{"formula": "Sc5Sb4As", "sg": "I4/mmm", "xc": "r²SCAN", "electronic density of states at the Fermi level N(E_F) [per eV per atom]": 0.14}
{"formula": "monoclinic intermetallic ScHf3Ni4", "sg": "Pm", "xc": "r²SCAN", "electronic density of states at the Fermi level N(E_F) [per eV per atom]": 0.66}
{"formula": "cubic intermetallic ErCd", "sg": "Pm-3m", "xc": "r²SCAN", "electronic density of states at the Fermi level N(E_F) [per eV per atom]": 0.74}
{"formula": "ScTa6C3S6", "sg": "C2/m", "xc": "r²SCAN", "electronic density of states at the Fermi level N(E_F) [per eV per atom]": 0.24}